Calculated properties

| Compound | Symmetry | System | Functional | Remark | Result |
|---|---|---|---|---|---|
| beta-Ga2O3 | C2/m | Ca on Ga's site next to interstitial Li, charge +1, spin 1/2, on the Ga site with 6 O at a mean 2.00 Å, about C1 symmetry, nucleus: O with 2 Ga at 1.91 to 2.07 Å and 1 Ca at 2.31 Å, with the most spin | r²SCAN on HSE06 geometries | in a test radical the isotropic part was over 25% off the all-electron value | isotropic ¹⁷O HFCC -92.7 MHz; anisotropic ¹⁷O hyperfine coupling constant b (A∥ = a + 2b) -108 MHz |
| bare monoclinic HfO2(001) | - | etch step *HfBr2 + HBr(g) → *HfBr2-Br + H (on 1 O), where Br is shared with Hf (HBr splitting its H-Br bond; once the site has reacted with 2 HBr), 1.06 nm² cell | rev-vdW-DF2//r²SCAN+rVV10 | not checked against measurements; other bonds change too; the product isn't quite the equation's; the surface is metastable, as it has a lower form | reverse reaction barrier 0.98 eV |
| As-terminated In0.5Ga0.5As(001)/Al2O3 heterostructure | - | As atom (bonded to 1 Ga at 2.45 Å, 1 Al at 2.59 Å and 1 In at 2.67 Å; 2.3 Å from the defect's centre; 0.8 Å into the In0.5Ga0.5As from the interface) at an As dangling bond (backed by one Al, one Ga and one In) with added OH (charge -2; 0.1 Å into the In0.5Ga0.5As from the interface) in a stack | PBEsol ΔSCF on HSE06 geometries | atoms' shifts narrowly missed their lab check; one small model of the interface; the alloy is an ordered stand-in; the passivant doesn't stay bonded at the defect; the defect has rebonded away from its first site | As 3d chemical shift relative to the same atom in the absence of the defect -1.39 eV; As 3d core-level shift in the initial-state approximation, with respect to the same atom in the absence of the defect -1.08 eV; final-state term of ΔEB(As 3d) relative to the same atom in the defect-free model -0.31 eV |
| dissociation of adsorbed Ru(CH2CHCHCH2)(CO)3 into adsorbed Ru(CH2CHCHCH)(CO)3 and H on CH2CHCHCH2-precovered Ru(0001) (1.9 CH2CHCHCH2 per nm²) | - | in-plane cell area 1.59 nm² | RPBE//rev-vdW-DF2 | - | transition-state energy referenced to the vapour-phase reactant -0.67 eV; transition-state energy relative to that on the clean surface, both referenced to the gas phase 0.61 eV |
| Zn3MgSe4 | P-43m, No. 215 | As_i, atomically ordered alloy | DD-RSH-CAM | a lower state may be missing; a further charge may be stable; this method missed its lab check | lowest stable charge state -1 e |
| (101) facet of SiO2 (α-cristobalite) terminated by NH2 at an areal density of 4.9 nm⁻² | - | band of the antisymmetric Hf-Cl stretch of Cl bonded to Hf (mixed with the symmetric Hf-N stretch of NH2 bonded to Hf and Si; one mode per cell) at the reacting site after the step N-H* + HfCl4 → N-HfCl3* + HCl, in-plane cell area of 1.6 nm² | DFT-PBEsol | not checked against measurements; one of several forms of this termination; the product may have lower forms; less sure, as it couples to atoms that were held | infrared intensity I⊥ (per cell, field perpendicular to the surface plane) 4.3 km/mol |
| TaC (tantalum carbide) | Fm-3m, No. 225 | randomly placed Mo atoms on Ta sites, 12.0 defects per 100 lattice sites, i.e. 24% of the Ta sublattice | LDA on PBEsol geometries | - | g(EF), electronic density of states per atom at the Fermi level 0.31 states/(eV atom) |
| monoclinic ZrO2 | P21/c | Cu on Zr's site, net spin 0 μB at charge -1 and 1 μB at charge -2 | DFT-r2SCAN | the spin is unsure; such energies were too low in their lab check | vertical PL energy, conduction band electron captured by the defect at q = -1 1.97 eV; vertical photoionisation energy for electron release from charge state -2 3.80 eV |
| cluster of 5 Au atoms on a MoTe2 monolayer | - | most favorable adsorption geometry found, cluster unreacted with the surface | r²SCAN+rVV10 | this method missed its lab check; the program warned about an electronic state; the flat form isn't level | energy released per atom when isolated adatoms aggregate into the cluster (positive if exothermic) 1.05 eV; adatom detachment energy (one atom, final state an isolated adatom) 1.22 eV; excess energy per atom relative to the bulk metal 1.38 eV; cluster binding energy per atom with respect to atoms in vacuum (> 0 if bound) 2.44 eV; fragmentation energy into adsorbed clusters of 3 and 2 atoms 1.57 eV |
| TiSi2 (titanium disilicide) | Cmcm, No. 63 | Sb diffusing by the vacancy mechanism, substituting for Si, with an Si vacancy partner, cell setting a < c < b | DFT-r2SCAN | not checked against measurements; activation energies built on it missed their lab check | activation energy for migration within the (010) plane 1.27 eV; upper bound on the 3D migration barrier 2.70 eV; highest transition-state energy among the impurity hops, referenced to the ground-state impurity–vacancy complex 0.89 eV |
| amorphous In-Ga-Zn oxide (In:Ga:Zn = 1:2:1) | - | O atom (bonded to 2 In, 1 Ga and 1 Zn; to 2 In and 1 Ga without the defect; 3.53 Å from the defect) at interstitial H (charge -1; as a hydroxyl; nearest metals In at 2.7 Å, In at 2.9 Å, Ga at 3.1 Å, Ga at 3.2 Å and In at 3.2 Å) | DFT-r2SCAN | not checked against measurements; a learned potential made the glass; metals trap two of the electrons, and in HSE06 such forms are almost never as stable as charge +1; includes a lasting rearrangement of the glass; without the cell's charged background, about 0.2 eV higher per unit of positive charge; with the core hole its sign may differ | ΔEB(O 1s, initial state) with respect to the pristine-film O average -0.40 eV; defect-induced initial-state shift in the O 1s binding energy of the same atom -0.38 eV |
| silicon (100)-(2×1) surface with one OH group and one hydrogen atom per dimer and the groups lined up on one side of the row | - | band of the symmetric Hf-Cl stretch of Cl bonded to Hf (mixed with the motion of the slab's own bonds; one mode per cell) at the reacting site after the step O-H* + O-HfCl3* → (O)2HfCl2* + HCl (earlier: HfCl4 binds at O-H and loses Cl as HCl), in-plane cell area of 1.2 nm² | r²SCAN+rVV10 | the product may have lower forms; less sure, as it couples to atoms that were held | harm. freq. 374 1/cm; harmonic frequency with H replaced by D 374 1/cm |